DFT results

The Pt interstitial (Pt_i) in ordered Sc0.125Al0.875N (No. 8) (alloy with ordered site occupancies) was studied in HSE06 hybrid DFT (remark: a lower state may be missing; not converged with the cell's size; spin-orbit coupling matters here, and is left out; less sure for a partly filled d or f shell; the host's gap may be too narrow; this method missed its lab check), where its charge-state transition level (+/0) referenced to the VBM equals 1.38 eV, its charge-state transition level (+/0) under the CBM equals 3.97 eV, its charge-state transition level (0/2−) referenced to the VBM equals 5.03 eV and its charge-state transition level (0/2−) under the CBM equals 0.32 eV. The F–Ca complex (F_O–Ca_Y) in cubic Y2O3 (energetically preferred configuration in each charge state) was studied in DD-r2SCAN (remark: not checked against measurements), where its charge-state transition level (+/0) referenced to the VBM equals 1.08 eV, its pressure coefficient of the (+1/0) transition level relative to the valence band maximum equals -10 meV/GPa and its d[EC − ε(+1/0)]/dP equals 40 meV/GPa.